Crystal	Space group	Functional	Density of states within about 0.4 eV of the Fermi energy [states/eV per atom]
TlAl	R-3m	GGA-PBEsol	0.474